First-principles data

We ran LAK on r2SCAN geometries on a Ga atom (bonded to 5 O at 1.86 to 2.21 Å) in a-InGaO (In:Ga = 1:5) (defect-free, quenched sample 8) (remark: such values missed their lab check; a learned potential made the glass) and found that its ⁷¹Ga NMR quadrupolar coupling parameter C_Q is -24.6 MHz.